{"compound": "ferroelectric orthorhombic HfO2", "system": "F_{O}-Ti_{Hf} associate, charge +2, spin 1/2, on the O site with 3 Hf at a mean 2.10 Å, about C1 symmetry, nucleus: Hf with 7 O at 2.11 to 2.22 Å, 2.16 Å from the atom with the most spin", "method": "r²SCAN on HSE06 geometries", "remark": "the electron may be partly the host's own", "site spin magnetisation (Voronoi-cell integration) [electrons]": -0.008}
{"compound": "4H-SiC", "space_group": "P63mc", "system": "F on C's site next to Ge on Si's site, 4H polytype, charge 0, spin 1/2, on the hexagonal site of Si and the quasi-cubic site of C, about C1 symmetry, nucleus: C with 4 Si at 1.83 to 1.88 Å, 1.83 Å from the atom with the most spin", "method": "r²SCAN on HSE06 geometries", "site spin magnetisation (Voronoi-cell integration) [electrons]": 0.032}